Simulation summary

Formula  Space group  Case  Functional  Remark  Surface energy [J/m2]  expt.
W₃Mo  No. 129  (100) slab, film thickness 6.3 Å  GGA-PBEsol  -  4.12  -
AuCu4  I4/mmm  (110) surface, 7.7 Å film  r2SCAN+D4  doubtful: it includes the strain energy of another functional's geometry  1.73  Cu0.8Au0.2 (alloy): mean surface energy = 1.16 J/m² (1123 K)